Computed values

crystal; symmetry; case; functional; E_vac − E_CBM [eV]
BiSb3Te6; -; sheet; DFT (PBEsol); 4.4
InAlO3; P63/mmc; (10-10) surface, 11.3 Å film; r²SCAN+rVV10; 3.9
Ga2Al2PN3; Fmm2; (110) surface, 4.8 Å film; HSE06@PBE; 3.5
ordered Sn0.25Si0.25Ge0.5; No. 160; (11-20) slab, d_slab = 8.2 Å, hydrogen termination; DFT (PBEsol); 3.5